First-principles data

According to PET-OMAD-S (machine-learned potential), Ge [P43212] has a shear modulus (Hill average) of 35.06 GPa, a Young's modulus (Hill average) of 86.68 GPa, an energy relative to the lonsdaleite structure of 108.3 meV/atom, a Poisson's ratio (Hill average) of 0.236, a Vickers hardness (empirical estimate) of 5.294 GPa and a longitudinal speed of sound in a polycrystal of 4.127 km/s. As measured, Ge (Fd-3m) has a shear modulus of 56.4 GPa (treated as isotropic solid), a Young's modulus of 133 GPa (polycrystal, 298 K), a Poisson's ratio of 0.27 (298 K), a microindentation hardness of 7.8 GPa and a longitudinal speed of sound of 5.32 km/s.
At the PET-OMat-S (machine-learned potential) level, cubic HfZn [Pm-3m, no. 221] shows a shear modulus (Hill average) of 42.02 GPa, a Young's modulus (Hill average) of 112.3 GPa, an elastic constant C11 of 137.7 GPa, an elastic constant C12 of 102.7 GPa, an elastic constant C44 of 74.43 GPa and a Poisson's ratio (Hill average) of 0.336.
At the PET-MAD-S 1.6 (machine-learned potential) level, tetragonal CsLiTeO4 [I-4, no. 82] shows a shear modulus (Hill average) of 11.80 GPa, a Young's modulus (Hill average) of 31.04 GPa, an elastic constant C11 of 54.14 GPa, an elastic constant C12 of 20.24 GPa, an elastic constant C13 of 16.85 GPa and an elastic constant C33 of 39.12 GPa.
At the PET-OMat-S (machine-learned potential) level, monoclinic Pt4B3 [C2/c, no. 15] shows a shear modulus (Hill average) of 59.19 GPa, a Young's modulus (Hill average) of 161.8 GPa, a Poisson's ratio (Hill average) of 0.367, a longitudinal speed of sound in a polycrystal of 4.234 km/s, a transverse speed of sound in a polycrystal of 1.941 km/s and an elastic Debye temperature of 282.3 K.
According to optB88-vdW, trigonal PtS2 [P-3m1, no. 164] has a shear modulus (Hill average) of 38.17 GPa, a Young's modulus (Hill average) of 92.58 GPa, an elastic constant C11 of 204.7 GPa, an elastic constant C12 of 60.41 GPa and an elastic constant C13 of 29.24 GPa.
At the PET-OMat-S (machine-learned potential) level, orthorhombic RuAsP [Pmn21, no. 31] shows a shear modulus (Hill average) of 103.8 GPa, a Young's modulus (Hill average) of 256.6 GPa, a Poisson's ratio (Hill average) of 0.236, a longitudinal speed of sound in a polycrystal of 6.461 km/s, a transverse speed of sound in a polycrystal of 3.797 km/s and an elastic Debye temperature of 498.2 K.
According to MACE-MPA-0 (machine-learned potential), rhombohedral Al6C3As2 [R-3m, no. 166] has a shear modulus (Hill average) of 33.19 GPa, a Young's modulus (Hill average) of 90.37 GPa, an elastic constant C11 of 149.2 GPa, an elastic constant C12 of 95.19 GPa, an elastic constant C13 of 70.06 GPa and an elastic constant C33 of 211.4 GPa.
At the SevenNet-0+D3(BJ) (machine-learned potential) level, trigonal Bi5AsSe3Te3 [P3m1, no. 156] shows a shear modulus (Hill average) of 11.21 GPa, a Young's modulus (Hill average) of 31.18 GPa, an elastic constant C11 of 69.52 GPa, an elastic constant C12 of 35.30 GPa, an elastic constant C13 of 40.14 GPa and an elastic constant C33 of 58.49 GPa.
According to rigid-ion Morse (force field), monoclinic SnSi2O6 [C2, no. 5] has a shear modulus (Hill average) of 14.08 GPa, a Young's modulus (Hill average) of 34.78 GPa, a Poisson's ratio (Hill average) of 0.235, a longitudinal speed of sound in a polycrystal of 3.471 km/s, a transverse speed of sound in a polycrystal of 2.044 km/s and an elastic Debye temperature of 274.5 K.
According to DFT-r2SCAN, InBPSb [R3m] has a shear modulus (Hill average) of 49.47 GPa, a Young's modulus (Hill average) of 122.2 GPa, an elastic constant C11 of 144.7 GPa, an elastic constant C12 of 39.30 GPa and an elastic constant C13 of 34.45 GPa.
At the SevenNet-l3i5 (machine-learned potential) level, rhombohedral FeCo3Si4 [R3, no. 146] shows a shear modulus (Hill average) of 76.05 GPa, a Young's modulus (Hill average) of 203.0 GPa, an elastic constant C11 of 308.7 GPa, an elastic constant C12 of 154.0 GPa, an elastic constant C13 of 143.7 GPa and an elastic constant C33 of 343.2 GPa.
At the MACE-MPA-0 (machine-learned potential) level, CdZnSnO4 [Imma] shows a shear modulus (Hill average) of 49.69 GPa and a Young's modulus (Hill average) of 131.6 GPa.
At the DFT-PBE level, hexagonal WO3 [P6/mmm, no. 191] shows a shear modulus (Hill average) of 112.5 GPa, a Young's modulus (Hill average) of 278.5 GPa, an energy relative to the P-421m structure of 29.95 meV/atom, a Poisson's ratio (Hill average) of 0.237 and a longitudinal speed of sound in a polycrystal of 7.229 km/s.
At the PET-OMAD-S (machine-learned potential) level, trigonal ScYGaN3 [P3m1, no. 156] shows a shear modulus (Hill average) of 71.75 GPa, a Young's modulus (Hill average) of 190.8 GPa, an elastic constant C11 of 333.0 GPa, an elastic constant C12 of 138.7 GPa, an elastic constant C13 of 92.95 GPa and an elastic constant C33 of 364.9 GPa.
According to DFT-r2SCAN, cubic SnGe [F-43m, no. 216] has a shear modulus (Hill average) of 35.84 GPa, a Young's modulus (Hill average) of 88.23 GPa, an elastic constant C11 of 88.78 GPa, an elastic constant C12 of 37.58 GPa and an elastic constant C44 of 44.90 GPa.
According to PET-OMAD-S+D3(BJ) (machine-learned potential), monoclinic HfSi7C8 [Pm, no. 6] has a shear modulus (Hill average) of 125.3 GPa, a Young's modulus (Hill average) of 312.2 GPa, a Poisson's ratio (Hill average) of 0.246, a longitudinal speed of sound in a polycrystal of 9.065 km/s, a transverse speed of sound in a polycrystal of 5.260 km/s and an elastic Debye temperature of 786.2 K.
At the PET-OMat-S (machine-learned potential) level, orthorhombic ZrTiSi2 [Pmc21, no. 26] shows a shear modulus (Hill average) of 87.28 GPa and a Young's modulus (Hill average) of 216.9 GPa.
At the PET-OMat-S (machine-learned potential) level, Co3Pd3In2Bi2 [Pmm2] shows a shear modulus (Hill average) of 25.50 GPa and a Young's modulus (Hill average) of 70.33 GPa.
According to DFT-r2SCAN, orthorhombic BaH2 [Pnma, no. 62] has a shear modulus (Hill average) of 18.24 GPa, a Young's modulus (Hill average) of 45.86 GPa, a Poisson's ratio (Hill average) of 0.257, a longitudinal speed of sound in a polycrystal of 3.652 km/s and a transverse speed of sound in a polycrystal of 2.087 km/s.
At the PBE+D3(BJ) level, 1T-SnS2 shows a shear modulus (Hill average) of 23.17 GPa, a Young's modulus (Hill average) of 57.11 GPa, an elastic constant C11 of 125.7 GPa, an elastic constant C12 of 32.53 GPa and an elastic constant C13 of 13.26 GPa.
At the PET-MAD-S 1.6+D3(BJ) (machine-learned potential) level, trigonal HgZnBiI [P3m1, no. 156] shows a shear modulus (Hill average) of 11.83 GPa, a Young's modulus (Hill average) of 31.36 GPa, an elastic constant C11 of 44.95 GPa, an elastic constant C12 of 25.26 GPa, an elastic constant C13 of 17.15 GPa and an elastic constant C33 of 60.10 GPa.
At the PET-OMat-S (machine-learned potential) level, hexagonal Cr3TaNb2C6 [P-6, no. 174] shows a shear modulus (Hill average) of 103.1 GPa, a Young's modulus (Hill average) of 273.3 GPa, an elastic constant C11 of 373.2 GPa, an elastic constant C12 of 239.6 GPa, an elastic constant C13 of 142.5 GPa and an elastic constant C33 of 550.6 GPa.
According to GFN1-xTB (tight binding), tetragonal Ga2PAs [P-4m2, no. 115] (on the lattice of In2PAs) has a shear modulus (Hill average) of 25.25 GPa, a Young's modulus (Hill average) of 58.11 GPa, an elastic constant C11 of 63.75 GPa, an elastic constant C12 of 6.89 GPa, an elastic constant C13 of 12.99 GPa and an elastic constant C33 of 56.54 GPa.
At the EAM (force field) level, cubic TiWCo4 [F-43m, no. 216] shows a shear modulus (Hill average) of 75.80 GPa, a Young's modulus (Hill average) of 201.2 GPa, an elastic constant C11 of 273.3 GPa, an elastic constant C12 of 154.1 GPa, an elastic constant C44 of 89.05 GPa and a Poisson's ratio (Hill average) of 0.327.